antipolar Pbca-ZrO2 with 6.25% of the host cations replaced by lanthanum and 1.56% of the oxygen sites left vacant to compensate (on a (001) polar-phase template at -1% epitaxial strain, in its own energetically favored orientation, one Zr30La2O63 quasirandom configuration) was studied in r²SCAN+rVV10, where its V per cation equals 34.03 Å^3 and its σ∥ (mean in-plane stress, tensile positive) equals -2.9 GPa.
Within r²SCAN+rVV10, Hf0.5Zr0.5O2 (polar orthorhombic, No. 29) doped with Ba and W on 6.25% and 6.25% of the cation sites respectively (zero stress, single Hf14Zr14Ba2W2O64 SQS, homogeneous polarization switching via Pbcm, O ions crossing the cation planes) is found to have a transition-state cell volume normalized per cation site of 33.83 Å^3 and a calculated energy gap (at the transition state) of 2.63 eV.
Within r²SCAN+rVV10, Gd-doped polar orthorhombic ZrO2 (Pca2₁) with Gd on 12.5% of cation sites and charge-compensating vacancies on 3.12% of O sites (biaxially strained (+2%) (001) film, single Zr28Gd4O62 SQS, coherent polarization reversal by exchange of the polar and nonpolar spacer layers) (remark: a more distorted form of the stress-free polar phase is lower; 4f levels left out) is found to have a transition-state cell volume normalized per cation site of 35.81 Å^3 and a calculated energy gap (at the transition state) of 3.93 eV.
Within r²SCAN+rVV10, ZrO2 (polar orthorhombic, No. 29) doped with Y and W on 12.5% and 6.25% of the cation sites respectively (zero stress, single Zr26Y4W2O64 SQS, homogeneous polarization switching via Pbcm, O ions crossing the cation planes) is found to have a transition-state cell volume normalized per cation site of 33.54 Å^3 and a calculated energy gap (at the transition state) of 2.39 eV.
t-HfO2:Li (P42/nmc) with 6.25% Li on the cation sublattice and 4.69% charge-compensating V_O on the O sublattice (zero pressure, one Hf30Li2O61 SQS) was studied in r²SCAN+rVV10 (remark: the tetragonal cell is distorted, and is tetragonal only on average), where its V per cation equals 32.89 Å^3.
polar orthorhombic (Pca21) Hf0.5Zr0.5O2 with Ba on 3.12% of the cation sites and compensating vacancies on 1.56% of the O sites ((111) film at +2% biaxial strain, one quasi-random Zr16Hf15BaO63 cell, uniform polarization reversal with oxygen crossing the cation planes, through Pbcm) was studied in r²SCAN+rVV10, where its transition-state cell volume normalized per cation site equals 34.02 Å^3 and its calculated energy gap (at the transition state) equals 4.07 eV.
ZnO:S (wurtzite, 8.33% of anion sites substituted) (Zn48O44S4 periodic cell, no epitaxial constraint, relaxed lattice) was studied in r²SCAN+rVV10, where its V per cation equals 24.41 Å^3, its c/a ratio equals 1.615 and its average internal parameter u equals 0.3787.
Within r²SCAN+rVV10, polar orthorhombic HfO2 with Sn substituting for 6.25% of the cations (on a (001) polar-phase template at 0% epitaxial strain, in its own energetically favored orientation, one Hf30Sn2O64 quasirandom configuration) is found to have a V per cation of 33.12 Å^3 and a σ∥ (mean in-plane stress, tensile positive) of 0.0 GPa.